At the BEEF-vdW level, trigonal Hf$_{3}$N$_{2}$S$_{2}$Sc [No. 156] shows a DOS near E$_{F}$ (about ±0.2 eV) of 0.379 states/eV per atom. According to TPSS, trigonal Al$_{4}$AsB$_{2}$Sb$_{5}$ [No. 156] (+6.75% shear, axes [0001] and [1$\bar{1}$00]) has an E$_{strain}$ of 10.73 meV atom⁻¹ and a σ$_{shear}$ of 1.990 GPa. According to DFT (r2SCAN), Hf3TaCN3 [Immm] has an electron-phonon coupling strength λ of 1.088 and an electron MFP at 300 K of 3.750 nm. According to DFT (PBEsol), Al2TaNbO8 [Immm] has a K$_{0}$ of 223 GPa. According to MACE-MPA-0 (machine-learned potential), tetragonal Bi$_{2}$O$_{2}$Te [No. 139] ((001) plane strained biaxially by -0.8%) has an E$_{strain}$ of 1.321 meV atom⁻¹ and a half-trace of the in-plane stress tensor (compression negative) of -1.298 GPa. According to SevenNet-l3i5 (machine-learned potential), A15 IrTi$_{3}$ [No. 223] has a frequency of the lowest Γ-point optical mode (negative values denote imaginary frequencies) of 89.85 cm-1. At the DFT (PBEsol) level, epsilon-NTa [No. 189] (at p = 4 GPa) shows a DOS near E$_{F}$ (about ±0.2 eV) of 0.095 states/eV per atom. According to hybrid DFT (HSE06), tetragonal FeGa$_{2}$Se$_{4}$ [No. 121] (remark: doubtful) has a calculated electronic band gap of 1.90 eV. At the DFT (PBEsol) level, tetragonal CuPd$_{5}$Ti$_{2}$ [No. 139] ((001) plane strained biaxially by -3.6%) (remark: doubtful: two programs disagree under PBEsol) shows a magnetic moment of 0.12 μB/atom. At the r2SCAN+SOC level, monoclinic BiGaSeTe [No. 8] (remark: doubtful: it includes the strain energy of another functional's geometry) shows a ΔE$_{f}$ of -0.22 eV atom⁻¹. According to DFT (PBEsol), rhombohedral Cd$_{3}$MgSeTe$_{3}$ [No. 160] (remark: without LO-TO splitting) has a highest-frequency Γ mode without LO–TO splitting of 249 cm-1. According to DFT (r2SCAN), hexagonal Cu$_{3}$Zn [No. 194] has a phonon-induced electrical resistivity parallel to the basal plane at 300 K of 3.470 μΩ-cm, a phonon-limited electrical resistivity ρ$_{c}$ at 300 K of 2.571 μΩ-cm, an electron-phonon coupling strength λ of 0.201 and an electron MFP at 300 K of 26.66 nm. At the PBE0 level, rhombohedral BCl$_{2}$KO$_{3}$Zn$_{2}$ [No. 155] ((0001) plane strained biaxially by -0.75%) shows a frequency of the lowest Γ-point optical mode (negative values denote imaginary frequencies) of 45.00 cm-1. At the HSEsol level, PtNiSi [P3m1] (+1.2% uniaxial strain along [1-100]) shows a V/N of 13.0 Å³ per atom. At the SevenNet-l3i5 (machine-learned potential) level, RbIrSe2 [R3m] shows a shear modulus (VRH average) of 23.82 GPa, a Hill Young's modulus E$_{H}$ of 62.90 GPa, a C$_{11}$ of 95.92 GPa, a C$_{12}$ of 40.45 GPa, a C$_{13}$ of 39.74 GPa and a C$_{33}$ of 93.82 GPa. According to DFT (PBEsol), RbHgScF6 [P312] (+1.2% uniaxial strain along [11-20]) has an E$_{strain}$ of 0.233 meV atom⁻¹ and a σ (uniaxial, tension positive) of 0.331 GPa.